Relaxed structures from a DFT study of these cases:
- an O vacancy with added 2 F near the interface of Al2O3 on Al0.25Ga0.75N(0001)
- an O vacancy near the interface of Al2O3 on Al0.25Ga0.75N(0001)

They can include metastable forms and reference structures, such as a clean host or a free molecule. Learned potentials proposed many of the starting structures, and made any amorphous part.

A periodic cell (Al71F2Ga56H4N75O78), relaxed in r2SCAN:
286
Lattice="11.4785 0 0 -0.4415 11.47 0 -0.3357 -0.4538 23.5157" pbc="T T T"
N 3.49 0.89 0.016
N 5.577 3.181 0.039
N 2.527 4.002 0.128
N 10.949 4.799 0.117
N 7.844 5.497 0.066
N 0.8 10.094 0.057
N 0.356 1.684 0.195
N 8.721 2.4 0.15
N 4.711 6.294 0.203
N 6.917 8.593 0.184
N 6.534 0.164 0.314
N 1.735 7.082 0.272
N 10.04 7.845 0.316
N 3.942 9.332 0.256
N 9.112 10.92 0.328
Al 5.174 1.459 0.729
Ga 2.18 2.18 0.728
Ga 10.474 3.006 0.748
Ga 7.349 3.721 0.691
Ga 4.322 4.467 0.77
Ga 1.219 5.256 0.81
Ga 9.569 6.002 0.81
Ga 6.539 6.763 0.783
Al 3.485 7.574 0.847
Ga 0.354 8.353 0.846
Ga 2.562 10.627 0.762
Ga 10.955 11.34 0.805
Al 8.281 0.719 0.879
Ga 8.665 9.09 0.897
Al 5.663 9.836 0.861
N 5.171 1.387 2.672
N 2.154 2.162 2.701
N 10.514 2.962 2.701
N 7.396 3.72 2.688
N 4.317 4.484 2.728
N 6.522 6.792 2.737
N 3.398 7.554 2.732
N 5.659 9.887 2.746
N 2.552 10.665 2.721
N 10.948 11.366 2.746
N 8.238 0.677 2.757
N 1.24 5.298 2.759
N 9.611 6.007 2.761
N 0.395 8.301 2.786
N 8.723 9.085 2.812
Al 6.501 0.177 3.343
Al 3.445 0.926 3.341
Ga 5.638 3.185 3.325
Ga 2.55 3.968 3.345
Ga 3.869 9.358 3.35
Ga 0.366 1.692 3.354
Ga 8.734 2.467 3.354
Ga 10.95 4.738 3.376
Ga 7.831 5.495 3.359
Ga 4.752 6.277 3.356
Al 1.684 7.039 3.374
Ga 10.07 7.8 3.374
Ga 6.95 8.572 3.406
Ga 0.809 10.11 3.394
Ga 9.162 10.887 3.389
N 6.523 0.164 5.242
N 3.412 0.883 5.258
N 0.319 1.71 5.311
N 8.787 2.46 5.312
N 5.648 3.197 5.284
N 2.552 3.961 5.296
N 10.933 4.688 5.333
N 7.815 5.528 5.313
N 4.799 6.3 5.313
N 1.671 7.023 5.269
N 10.041 7.824 5.321
N 3.843 9.375 5.299
N 0.833 10.117 5.338
N 9.176 10.829 5.339
N 6.992 8.547 5.356
Ga 8.285 0.665 5.93
Ga 5.183 1.412 5.917
Ga 2.105 2.176 5.948
Al 10.508 2.941 5.946
Ga 7.419 3.714 5.919
Ga 4.326 4.491 5.897
Ga 1.229 5.239 5.941
Ga 9.615 6.011 5.908
Al 6.534 6.79 5.913
Ga 3.435 7.57 5.918
Ga 0.353 8.316 5.925
Al 8.743 9.072 5.917
Ga 5.635 9.855 5.922
Al 2.558 10.619 5.931
Ga -0.084 -0.094 5.957
N 4.282 4.474 7.841
N 9.638 5.99 7.846
N 6.543 6.782 7.804
N 8.773 9.08 7.804
N 2.58 10.59 7.832
N -0.048 -0.066 7.914
N 8.286 0.682 7.888
N 5.175 1.419 7.87
N 2.069 2.208 7.927
N 10.503 2.88 7.856
N 7.446 3.67 7.872
N 1.263 5.202 7.911
N 3.441 7.607 7.87
N 0.359 8.303 7.867
N 5.592 9.851 7.867
Ga 7.866 5.492 8.446
Ga 4.759 6.282 8.419
Ga 6.985 8.606 8.425
Ga 6.509 0.154 8.539
Ga 3.408 0.903 8.527
Al 0.34 1.671 8.542
Al 8.756 2.421 8.471
Ga 5.637 3.209 8.457
Al 2.58 3.951 8.48
Ga 10.923 4.694 8.493
Ga 1.68 7.033 8.486
Ga 10.074 7.774 8.486
Al 3.867 9.36 8.497
Ga 0.818 10.078 8.532
Ga 9.202 10.865 8.485
N 6.999 8.669 10.345
N 8.784 2.436 10.36
N 5.608 3.244 10.403
N 2.658 3.965 10.391
N 7.857 5.495 10.391
N 4.77 6.267 10.354
N 1.675 7.004 10.443
N 10.09 7.729 10.429
N 3.838 9.389 10.39
N 9.22 10.859 10.427
N 6.469 0.147 10.5
N 3.379 0.878 10.499
N 0.312 1.663 10.496
N 10.9 4.659 10.46
N 0.848 10.032 10.496
Ga 7.416 3.69 10.919
Ga 1.241 5.186 10.884
Ga 6.543 6.836 10.86
Al 10.469 2.909 11.049
Al 4.38 4.544 10.991
Ga 3.454 7.575 10.979
Ga 8.781 9.074 10.959
Ga 8.286 0.643 11.074
Ga 5.14 1.471 11.069
Ga 2.091 2.216 11.076
Ga 0.35 8.242 11.131
Al 5.555 9.844 11.141
Al 2.544 10.591 11.136
Ga -0.068 -0.2 11.158
Ga 9.591 5.976 11.156
F 5.642 8.189 12.188
H 8.37 0.655 12.609
O 1.175 5.035 12.725
O 7.328 3.369 12.764
O 4.69 4.791 12.759
F 6.976 6.559 12.764
O 3.461 7.49 12.84
O 9.016 8.882 12.789
O 5.022 10.251 12.814
O 4.702 2.04 12.894
O 10.415 3 12.88
O 2.398 10.864 12.912
O 1.852 2.478 12.993
O 9.269 6.078 13.014
O 0.223 7.905 13.044
O -0.362 10.723 12.971
Al 5.676 3.42 13.638
Al 8.233 7.533 13.586
Al 8.771 2.875 13.74
Al 0.513 3.614 13.689
Al 4.863 8.526 13.731
Al 3.872 6.038 13.797
Al 0.853 6.418 13.781
Al 10.521 9.184 13.917
Al 3.273 2.252 14.023
Al 3.927 11.033 13.956
Al 1.024 11.151 14.132
O 8.664 1.323 14.639
O 6.929 8.549 14.575
O -0.291 5.358 14.66
Al 9.41 5.686 14.814
O 2.35 6.134 14.76
O 5.019 6.939 14.769
O 5.524 0.502 14.929
O 4.114 3.62 14.866
O 3.995 9.494 14.95
O 3.118 0.715 14.97
O 0.4 0.815 15.041
O 9.592 7.601 14.98
O 6.654 2.973 15.115
O 9.031 3.964 15.06
O 0.676 9.667 15.113
O 9.412 10.204 15.063
Al 10.127 0.451 15.253
O 0.886 3.342 15.421
O 7.479 5.885 15.442
Al 7.037 1.162 15.482
Al 7.912 9.568 15.729
Al 6.443 7.283 15.884
Al 7.494 4.191 16.177
Al 4.558 0.824 16.448
Al -0.098 4.73 16.371
O 7.228 11.026 16.393
Al 2.29 6.36 16.511
Al 0.536 1.917 16.554
Al 4.347 3.915 16.609
Al 3.931 9.094 16.639
O 10.293 1.266 16.788
O 9.705 5.719 16.792
O 2.432 8.118 16.769
Al 0.924 9.159 16.768
Al 9.567 7.509 16.904
O 7.901 8.203 16.883
O 0.702 6.101 17.043
O 6.191 1.411 17.123
O 3.816 2.317 17.156
O 5.928 4.49 17.237
O 5.245 7.958 17.155
O 3.268 5.15 17.333
O 10.748 8.804 17.288
O 3.952 10.731 17.366
O -0.23 3.391 17.552
O 8.48 3.718 17.661
Al 7.179 0.288 17.949
O 1.506 1.325 17.979
Al 9.6 2.391 17.956
O 1.541 9.84 18.349
Al 9.065 5.261 18.555
O 8.492 1.116 18.667
Al 3.272 2.268 18.843
O 9.683 7.13 18.844
Al 5.064 7.597 18.898
Al 10.261 9.225 18.977
Al 1.511 -0.061 19.106
Al 5.888 4.574 19.066
O 5.908 10.723 19.113
O 2.093 3.607 19.216
O 3.739 8.76 19.218
O 8.667 10.028 19.198
O -0.641 10.933 19.197
Al 0.267 3.377 19.34
Al 2.927 5.236 19.272
O 4.65 5.946 19.325
Al 4.095 10.607 19.257
O 1.708 6.582 19.392
O 3.388 0.557 19.497
O 10.554 2.073 19.493
O 4.78 3.221 19.538
O 10.636 4.856 19.468
Al 1.939 8.387 19.506
Al 9.845 0.405 19.576
O 7.528 5.131 19.582
Al -0.183 6.58 19.649
Al 7.104 9.604 19.725
O 6.483 8.015 19.779
O 0.11 8.428 19.921
O 1.57 -0.326 21.025
O 6.705 2.003 21.218
O 0.537 3.544 21.22
O 3.04 5.044 21.187
O 3.978 10.54 21.196
O 9.283 0.527 21.297
O 2.043 8.617 21.326
O 3.397 2.222 21.435
Al 5.221 2.866 21.433
O 5.789 4.689 21.425
O 10.809 6.293 21.432
O 8.931 3.771 21.472
Al 7.587 5.051 21.517
O 7.23 9.668 21.494
Al 3.17 0.394 21.555
O 8.009 6.849 21.599
O 4.812 7.574 21.596
O 10.018 9.2 21.606
Al 0.466 9.531 21.625
Al 10.585 4.476 21.722
Al 8.325 2.042 21.77
Al 2.227 3.566 21.766
Al 6.613 7.991 21.754
Al 4.465 5.826 21.851
Al 3.659 8.931 21.912
Al 9.625 7.46 22.003
Al 8.74 10.393 22.027
H 0.018 1.207 22.689
H 6.226 -0.307 22.803
H 1.364 6.644 22.767

A periodic cell (Al71F2Ga56H4N75O78), relaxed in r2SCAN:
286
Lattice="11.4785 0 0 -0.4415 11.47 0 -0.3357 -0.4538 23.5157" pbc="T T T"
N 3.495 0.889 0.021
N 5.583 3.18 0.044
N 2.533 4.004 0.131
N 10.953 4.801 0.112
N 7.846 5.496 0.071
N 0.806 10.095 0.064
N 0.358 1.684 0.197
N 8.724 2.4 0.153
N 4.717 6.294 0.205
N 6.924 8.594 0.193
N 6.539 0.163 0.32
N 1.74 7.085 0.278
N 10.044 7.848 0.327
N 3.954 9.332 0.262
N 9.117 10.922 0.334
Al 5.178 1.46 0.729
Ga 2.184 2.18 0.723
Ga 10.476 3.01 0.744
Ga 7.351 3.721 0.691
Ga 4.327 4.467 0.77
Ga 1.221 5.258 0.805
Ga 9.573 6.004 0.809
Ga 6.542 6.764 0.786
Al 3.49 7.575 0.846
Ga 2.568 10.625 0.762
Ga 10.959 11.34 0.807
Al 8.285 0.72 0.883
Ga 0.357 8.355 0.85
Ga 8.669 9.092 0.903
Al 5.669 9.837 0.869
N 5.168 1.388 2.673
N 2.148 2.162 2.699
N 10.507 2.965 2.698
N 7.392 3.723 2.691
N 4.311 4.487 2.73
N 6.517 6.794 2.742
N 3.394 7.555 2.734
N 2.548 10.662 2.723
N 10.943 11.364 2.75
N 8.234 0.678 2.762
N 1.232 5.301 2.757
N 9.603 6.011 2.764
N 0.388 8.303 2.792
N 8.718 9.084 2.821
N 5.657 9.887 2.755
Al 6.496 0.179 3.345
Al 3.44 0.924 3.333
Ga 0.356 1.692 3.344
Ga 5.633 3.187 3.319
Ga 2.54 3.97 3.336
Ga 8.728 2.47 3.353
Ga 10.94 4.741 3.372
Ga 7.824 5.497 3.363
Ga 4.746 6.279 3.356
Al 1.677 7.042 3.37
Ga 10.064 7.802 3.384
Ga 6.946 8.572 3.413
Ga 3.864 9.358 3.351
Ga 0.804 10.109 3.396
Ga 9.157 10.885 3.393
N 6.509 0.167 5.246
N 3.403 0.88 5.249
N 0.294 1.708 5.299
N 8.77 2.464 5.313
N 5.635 3.202 5.278
N 2.529 3.964 5.289
N 10.909 4.693 5.329
N 7.797 5.532 5.32
N 4.786 6.305 5.318
N 1.656 7.03 5.266
N 10.026 7.827 5.338
N 3.833 9.374 5.304
N 0.819 10.114 5.344
N 9.16 10.823 5.347
N 6.978 8.547 5.367
Ga 8.274 0.667 5.924
Ga 5.167 1.421 5.908
Ga 2.084 2.167 5.917
Al 10.491 2.945 5.94
Ga 7.401 3.718 5.921
Ga 4.307 4.492 5.88
Ga 1.202 5.25 5.927
Ga 9.594 6.013 5.918
Al 6.52 6.793 5.922
Ga 3.416 7.57 5.918
Ga 0.339 8.314 5.94
Al 8.723 9.071 5.935
Ga 5.624 9.857 5.922
Al 2.544 10.619 5.926
Ga 11.379 -0.096 5.952
N 10.482 2.885 7.849
N 4.243 4.475 7.819
N 6.523 6.787 7.822
N 8.735 9.075 7.837
N 2.561 10.588 7.829
N -0.071 -0.075 7.908
N 8.272 0.684 7.88
N 5.154 1.44 7.863
N 2.037 2.185 7.879
N 7.42 3.676 7.88
N 1.219 5.222 7.889
N 9.602 5.995 7.863
N 3.416 7.608 7.874
N 0.338 8.296 7.892
N 5.576 9.86 7.876
Al 2.516 3.939 8.404
Ga 4.728 6.272 8.402
Ga 6.492 0.181 8.514
Ga 3.387 0.909 8.503
Al 0.314 1.666 8.522
Al 8.736 2.422 8.464
Ga 5.603 3.236 8.465
Ga 10.893 4.7 8.503
Ga 7.839 5.487 8.468
Ga 1.665 7.025 8.517
Ga 10.048 7.771 8.508
Ga 6.947 8.609 8.451
Al 3.846 9.36 8.484
Ga 0.798 10.078 8.532
Ga 9.184 10.868 8.492
N 8.762 2.425 10.343
N 2.532 3.915 10.26
N 4.743 6.247 10.33
N 5.555 3.303 10.414
N 7.809 5.495 10.441
N 6.915 8.661 10.422
N 3.847 9.396 10.38
N 9.208 10.854 10.428
N 6.451 0.191 10.476
N 3.372 0.878 10.478
N 0.282 1.651 10.472
N 10.844 4.672 10.466
N 1.689 6.995 10.502
N 10.052 7.733 10.459
N 0.842 10.027 10.499
Ga 6.484 6.811 10.818
Ga 1.224 5.155 10.922
Ga 5.127 1.523 11.034
Ga 2.062 2.202 11.019
Al 10.442 2.903 11.035
Ga 7.387 3.665 10.952
Al 4.189 4.539 10.966
Ga 3.491 7.574 11.001
Ga 8.755 9.091 10.995
Al 5.566 9.906 11.034
Ga 8.276 0.651 11.093
Ga 0.338 8.237 11.142
Al 2.546 10.587 11.106
Ga -0.071 -0.195 11.167
Ga 9.541 5.986 11.19
H 8.349 0.515 12.617
O 3.647 4.771 12.57
O 7.467 3.12 12.736
O 0.927 4.965 12.728
F 6.681 7.378 12.707
O 4.006 7.518 12.772
O 9.088 8.996 12.822
O 5.314 9.942 12.784
O 4.841 2.068 12.857
O 10.45 2.903 12.871
O 2.583 10.788 12.89
O 1.902 2.374 12.962
O 8.973 6.143 13.03
O 0.235 7.905 13.05
O -0.235 10.778 12.989
F 5.94 5.018 13.37
Al 0.563 3.456 13.627
Al 8.258 7.702 13.636
Al 5.902 3.324 13.717
Al 8.861 2.81 13.796
Al 4 5.986 13.753
Al 0.826 6.377 13.784
Al 5.189 8.404 13.826
Al 3.404 2.291 13.923
Al 10.632 9.253 13.934
Al 4.133 10.87 13.875
Al 1.63 -0.266 14.155
O 2.393 6.234 14.647
O 8.78 1.248 14.65
O -0.376 5.54 14.728
O 6.965 8.571 14.722
O 5.645 0.429 14.845
O 4.287 3.571 14.843
Al 9.332 5.73 14.83
O 3.223 0.73 14.902
O 5.064 6.879 14.922
O 4.17 9.426 14.926
O 9.541 7.645 15.019
O 0.513 0.838 15.072
O 9.091 3.975 15.063
O 0.771 9.7 15.115
O 9.516 10.198 15.126
O 6.832 2.871 15.169
Al 10.248 0.439 15.282
O 0.846 3.396 15.376
Al 7.143 1.069 15.492
O 7.534 5.868 15.57
Al 8.032 9.548 15.843
Al 6.492 7.243 16.019
Al 7.554 4.153 16.227
Al 4.59 0.798 16.364
Al -0.109 4.785 16.354
Al 2.355 6.369 16.417
O 7.32 11.009 16.453
Al 0.591 1.972 16.562
Al 4.401 3.902 16.587
Al 4.006 9.073 16.614
O 10.37 1.278 16.804
O 2.501 8.123 16.753
Al 0.992 9.152 16.772
O 9.739 5.724 16.877
O 0.788 6.102 17.018
Al 9.625 7.498 16.954
O 7.964 8.196 16.997
O 6.202 1.346 17.087
O 3.849 2.299 17.114
O 5.308 7.983 17.234
O 5.974 4.438 17.254
O 3.316 5.151 17.275
O 10.812 8.794 17.3
O 3.972 10.716 17.329
O -0.182 3.426 17.554
O 8.532 3.705 17.698
Al 7.203 0.293 17.978
O 1.557 1.351 17.991
Al 9.658 2.39 17.966
O 1.583 9.838 18.359
Al 9.093 5.258 18.59
O 8.529 1.125 18.673
Al 3.277 2.252 18.791
O 9.737 7.165 18.902
Al 5.078 7.6 18.953
Al 10.294 9.219 18.991
Al 1.542 -0.059 19.106
Al 5.903 4.559 19.074
O 5.928 10.714 19.121
O 2.124 3.618 19.195
Al 2.94 5.245 19.238
O 8.7 10.036 19.224
Al 4.111 10.607 19.239
O -0.61 10.938 19.182
Al 0.304 3.392 19.341
O 4.663 5.936 19.315
O 3.761 8.765 19.26
O 1.724 6.592 19.406
O 3.414 0.554 19.49
O 10.604 2.074 19.497
O 4.797 3.2 19.53
O 10.66 4.863 19.511
Al 1.967 8.395 19.528
Al 9.879 0.407 19.585
O 7.543 5.136 19.591
Al -0.149 6.596 19.693
Al 7.131 9.596 19.732
O 6.513 8.007 19.812
O 0.147 8.455 19.957
O 1.59 -0.325 21.026
O 6.717 1.998 21.218
O 0.565 3.547 21.222
O 3.055 5.042 21.18
O 4.001 10.55 21.205
O 9.308 0.535 21.304
O 3.413 2.218 21.446
Al 5.227 2.857 21.415
O 5.8 4.683 21.42
O 2.067 8.617 21.352
O 8.942 3.77 21.474
Al 7.597 5.049 21.525
O 10.838 6.305 21.463
O 7.244 9.674 21.504
Al 3.189 0.393 21.556
O 8.027 6.845 21.616
O 4.828 7.569 21.599
O 10.03 9.205 21.619
Al 0.486 9.531 21.629
Al 10.603 4.478 21.708
Al 8.336 2.042 21.772
Al 2.25 3.568 21.767
Al 6.631 7.992 21.764
Al 4.474 5.82 21.852
Al 3.684 8.938 21.915
Al 9.638 7.466 22.013
Al 8.753 10.399 22.031
H 0.019 1.205 22.691
H 6.23 -0.311 22.809
H 1.368 6.651 22.773

A periodic cell (Al71F2Ga56H4N75O78, charge +1, net moment 1 μB), relaxed in r2SCAN:
286
Lattice="11.4785 0 0 -0.4415 11.47 0 -0.3357 -0.4538 23.5157" pbc="T T T"
N 3.482 0.892 0.017
N 5.572 3.182 0.038
N 2.523 4.004 0.128
N 10.944 4.8 0.118
N 7.837 5.498 0.072
N 0.793 10.097 0.065
N 0.346 1.686 0.2
N 8.713 2.403 0.159
N 4.705 6.295 0.211
N 6.911 8.595 0.194
N 6.527 0.166 0.322
N 1.729 7.087 0.281
N 10.034 7.851 0.328
N 3.942 9.335 0.262
N 9.105 10.925 0.335
Al 5.166 1.46 0.729
Ga 2.17 2.182 0.727
Ga 7.342 3.724 0.697
Ga 10.466 3.011 0.752
Ga 4.315 4.468 0.773
Ga 1.213 5.261 0.809
Ga 9.564 6.007 0.814
Ga 6.532 6.766 0.791
Ga 2.556 10.628 0.764
Ga 10.947 11.342 0.811
Al 8.273 0.722 0.888
Al 3.479 7.578 0.851
Ga 0.347 8.358 0.854
Ga 8.658 9.095 0.906
Al 5.658 9.839 0.871
N 5.158 1.392 2.674
N 2.138 2.166 2.702
N 10.498 2.969 2.705
N 7.382 3.727 2.694
N 4.302 4.49 2.732
N 6.508 6.798 2.746
N 3.385 7.56 2.738
N 2.538 10.667 2.725
N 8.225 0.682 2.767
N 1.224 5.305 2.76
N 9.594 6.016 2.768
N 0.378 8.307 2.796
N 8.708 9.089 2.824
N 5.647 9.892 2.758
N 10.933 11.368 2.753
Al 6.487 0.183 3.346
Al 3.431 0.929 3.335
Ga 0.347 1.696 3.348
Ga 5.623 3.191 3.322
Ga 2.531 3.974 3.338
Ga 8.719 2.475 3.356
Ga 10.932 4.746 3.374
Ga 7.815 5.502 3.364
Ga 4.737 6.284 3.357
Al 1.668 7.047 3.373
Ga 10.054 7.807 3.386
Ga 6.937 8.577 3.415
Ga 3.855 9.364 3.353
Ga 0.794 10.114 3.398
Ga 9.147 10.889 3.396
N 6.502 0.173 5.251
N 3.395 0.887 5.254
N 0.289 1.713 5.305
N 8.763 2.471 5.319
N 5.627 3.207 5.282
N 2.522 3.97 5.292
N 10.903 4.701 5.333
N 7.79 5.538 5.324
N 4.779 6.311 5.32
N 1.648 7.038 5.271
N 10.017 7.835 5.342
N 3.826 9.382 5.309
N 0.81 10.122 5.348
N 6.971 8.555 5.373
N 9.152 10.83 5.353
Ga 8.267 0.673 5.923
Ga 5.16 1.426 5.909
Ga 2.078 2.175 5.919
Al 10.487 2.953 5.938
Ga 7.393 3.725 5.919
Ga 4.3 4.498 5.879
Ga 1.197 5.256 5.927
Ga 9.587 6.02 5.915
Al 6.512 6.799 5.922
Ga 3.41 7.577 5.915
Ga 0.331 8.322 5.938
Al 8.716 9.079 5.938
Ga 5.617 9.864 5.921
Al 2.536 10.626 5.927
Ga 11.371 -0.089 5.954
N 4.238 4.483 7.821
N 6.515 6.795 7.827
N 8.729 9.087 7.846
N 2.552 10.596 7.833
N -0.081 -0.066 7.918
N 8.268 0.693 7.889
N 5.15 1.443 7.87
N 2.033 2.196 7.888
N 10.48 2.896 7.852
N 7.414 3.685 7.883
N 1.217 5.23 7.894
N 9.595 6.005 7.863
N 3.413 7.617 7.875
N 0.329 8.307 7.894
N 5.572 9.871 7.882
Al 2.517 3.949 8.41
Ga 4.72 6.278 8.4
Ga 6.94 8.616 8.449
Ga 6.491 0.189 8.512
Ga 3.38 0.916 8.501
Al 0.312 1.676 8.521
Al 8.735 2.435 8.452
Ga 5.595 3.243 8.458
Ga 10.889 4.713 8.492
Ga 7.834 5.496 8.461
Ga 1.661 7.038 8.505
Ga 10.041 7.779 8.505
Al 3.841 9.37 8.478
Ga 0.789 10.088 8.532
Ga 9.177 10.878 8.495
N 8.768 2.447 10.338
N 2.539 3.935 10.276
N 4.734 6.253 10.335
N 5.55 3.305 10.411
N 7.804 5.503 10.443
N 6.909 8.666 10.426
N 3.846 9.409 10.378
N 6.457 0.2 10.498
N 3.365 0.884 10.48
N 0.281 1.662 10.478
N 10.842 4.69 10.462
N 1.685 7.013 10.493
N 10.044 7.741 10.461
N 0.829 10.039 10.507
N 9.202 10.863 10.459
Ga 6.477 6.816 10.809
Ga 7.374 3.675 10.929
Ga 1.215 5.178 10.895
Ga 5.118 1.527 11.027
Ga 2.063 2.215 11.019
Al 10.452 2.923 11.02
Al 4.2 4.544 10.979
Ga 3.484 7.59 10.986
Ga 8.744 9.089 10.997
Al 5.563 9.908 11.034
Ga 8.279 0.675 11.081
Ga 0.33 8.245 11.129
Al 2.539 10.593 11.096
Ga -0.069 -0.181 11.179
Ga 9.534 5.994 11.186
O 3.76 4.734 12.624
O 7.459 3.049 12.697
O 0.984 4.997 12.711
F 6.663 7.373 12.713
O 3.984 7.535 12.765
O 9.069 8.995 12.829
O 5.317 9.945 12.786
O 4.843 2.023 12.856
O 10.459 2.959 12.862
O 2.565 10.765 12.885
O 1.905 2.391 12.965
O 8.964 6.13 13.04
O 0.224 7.909 13.041
O -0.276 10.798 13.024
H 8.634 0.632 13.404
F 6.066 4.962 13.461
Al 0.584 3.507 13.619
Al 8.245 7.69 13.635
Al 8.863 2.914 13.745
Al 5.9 3.278 13.722
Al 3.976 6.025 13.752
Al 0.826 6.393 13.778
Al 5.192 8.403 13.818
Al 3.406 2.258 13.918
Al 10.624 9.214 13.941
Al 4.111 10.848 13.868
Al 1.199 11.164 14.161
O 8.818 1.105 14.293
O 2.389 6.241 14.647
O -0.371 5.515 14.697
O 6.961 8.576 14.724
O 5.604 0.411 14.845
O 3.209 0.696 14.899
O 4.349 3.459 14.877
Al 9.34 5.741 14.851
O 5.069 6.875 14.907
O 4.163 9.411 14.923
O 9.548 7.647 15.014
O 0.565 0.81 15.101
O 6.953 2.792 15.138
O 9.104 3.971 15.075
O 0.752 9.665 15.113
O 9.504 10.188 15.122
Al 10.335 0.397 15.2
O 0.86 3.401 15.364
Al 7.044 1.041 15.534
O 7.537 5.867 15.596
Al 8.02 9.555 15.848
Al 6.484 7.241 16.021
Al 7.549 4.15 16.236
Al -0.105 4.788 16.346
Al 4.509 0.78 16.378
Al 2.352 6.367 16.419
O 7.334 11.065 16.411
Al 0.572 1.992 16.54
O 10.228 1.42 16.587
Al 4.374 3.868 16.605
Al 3.995 9.06 16.613
O 2.493 8.117 16.751
Al 0.977 9.134 16.781
O 9.744 5.727 16.857
O 0.776 6.12 16.994
Al 9.617 7.5 16.965
O 7.956 8.209 16.995
O 6.14 1.326 17.099
O 3.795 2.279 17.146
O 5.964 4.389 17.239
O 5.3 7.973 17.23
O 3.301 5.136 17.261
O 10.791 8.802 17.304
O 3.943 10.698 17.326
O -0.187 3.425 17.539
O 8.521 3.721 17.699
Al 9.642 2.401 17.932
Al 7.18 0.296 17.985
O 1.471 1.319 17.96
O 1.563 9.828 18.362
O 8.531 1.118 18.626
Al 9.087 5.266 18.593
Al 3.311 2.265 18.853
O 9.718 7.152 18.892
Al 5.064 7.593 18.956
Al 10.272 9.22 19
Al 1.514 -0.06 19.091
Al 5.902 4.554 19.073
O 5.907 10.704 19.107
O 2.119 3.607 19.194
Al 2.926 5.241 19.246
O 8.671 10.036 19.208
Al 4.082 10.595 19.24
O -0.64 10.935 19.172
Al 0.295 3.383 19.332
O 4.654 5.923 19.293
O 3.744 8.754 19.253
O 1.708 6.585 19.398
O 3.384 0.548 19.472
O 10.587 2.065 19.453
O 4.808 3.194 19.535
O 10.658 4.86 19.492
Al 1.949 8.389 19.532
Al 9.857 0.408 19.585
O 7.534 5.139 19.587
Al -0.163 6.589 19.697
Al 7.111 9.593 19.737
O 6.499 8.003 19.811
O 0.127 8.444 19.954
O 1.567 -0.326 21.017
O 6.711 1.996 21.214
O 0.548 3.536 21.213
O 3.047 5.038 21.175
O 3.977 10.547 21.193
O 9.289 0.538 21.297
O 3.399 2.215 21.422
Al 5.227 2.857 21.441
O 5.79 4.686 21.42
O 2.049 8.615 21.351
O 8.933 3.771 21.472
Al 7.587 5.053 21.53
O 10.817 6.296 21.459
O 7.227 9.676 21.504
Al 3.165 0.389 21.558
O 8.014 6.847 21.614
O 4.812 7.565 21.594
O 10.012 9.207 21.61
Al 0.47 9.533 21.633
Al 10.592 4.472 21.72
Al 8.324 2.047 21.783
Al 2.235 3.565 21.767
Al 6.617 7.991 21.769
Al 4.462 5.818 21.863
Al 3.667 8.935 21.917
Al 9.625 7.466 22.016
Al 8.737 10.401 22.034
H 0.007 1.207 22.694
H 6.222 -0.309 22.811
H 1.357 6.655 22.775
